formula & space group & method & plasmonic quality −ε1/ε2 at 555 nm & reflectance at 555 nm [%] \\
\hline
Ba$_2$VMoO$_6$ & Fm$\bar{3}$m & r2SCAN & 0.00 & 3 \\